DFT results

NbReSi [P-62m]; DFT (r2SCAN); D_calc: 11.45 g/cm³; energy relative to the most stable decomposition products: 9 meV per atom; cohesion energy: 6.78 eV per atom; N(EF): 0.70 per eV per atom
Cs2K4HgS3 [R3m]; r2SCAN+rVV10; D_calc: 3.14 g/cm³; energy relative to the most stable decomposition products: 91 meV per atom; cohesion energy: 2.60 eV per atom
RbAlSi [P63/mmc]; r2SCAN+rVV10; D_calc: 2.59 g/cm³; cohesion energy: 3.21 eV per atom
ScRuSb [Pnma]; r2SCAN+rVV10; D_calc: 7.83 g/cm³; energy relative to the most stable decomposition products: 59 meV per atom; cohesion energy: 5.34 eV per atom; N(EF): 0.21 per eV per atom
MgHf2S4 [P2/m]; DFT (r2SCAN); D_calc: 6.17 g/cm³; energy relative to the most stable decomposition products: 72 meV per atom; cohesion energy: 5.42 eV per atom; N(EF): 0.33 per eV per atom
Sr2PbO3 [Imm2]; r2SCAN+rVV10; D_calc: 6.92 g/cm³; cohesion energy: 5.02 eV per atom
ZrGeTe4 [Cmc21]; DFT (r2SCAN); D_calc: 5.93 g/cm³; energy relative to the most stable decomposition products: -35 meV per atom; cohesion energy: 3.71 eV per atom
ordered Mg0.5Zn0.5CuGe [P4/nmm]; DFT (r2SCAN); D_calc: 6.43 g/cm³; energy relative to the most stable decomposition products: 57 meV per atom; cohesion energy: 3.20 eV per atom; N(EF): 0.25 per eV per atom
CaHgTl [P-6m2]; DFT-PBEsol; D_calc: 9.55 g/cm³; N(EF): 0.40 per eV per atom
Li2MgSn3 [P-3m1]; DFT (r2SCAN); D_calc: 5.04 g/cm³; energy relative to the most stable decomposition products: 64 meV per atom; cohesion energy: 2.66 eV per atom; N(EF): 0.31 per eV per atom
Sr4SnW2O12 [R-3]; DFT (r2SCAN); D_calc: 6.90 g/cm³; cohesion energy: 5.98 eV per atom
Th3Ru [Pnma]; DFT (r2SCAN); D_calc: 11.67 g/cm³; energy relative to the most stable decomposition products: 35 meV per atom; cohesion energy: 6.34 eV per atom; N(EF): 1.01 per eV per atom
Sr2Hg2PbBi [P3m1]; hybrid DFT (HSE06); D_calc: 8.69 g/cm³
MgTiN2 [R-3m]; DFT (r2SCAN); D_calc: 4.26 g/cm³; energy relative to the most stable decomposition products: -119 meV per atom; cohesion energy: 5.56 eV per atom
Zr5Sb4 [P63/mcm]; r2SCAN+rVV10; D_calc: 7.90 g/cm³; energy relative to the most stable decomposition products: 44 meV per atom; cohesion energy: 5.37 eV per atom; N(EF): 0.69 per eV per atom
NaTeO3 [R3]; DFT (r2SCAN); D_calc: 5.24 g/cm³; energy relative to the most stable decomposition products: 104 meV per atom; cohesion energy: 3.69 eV per atom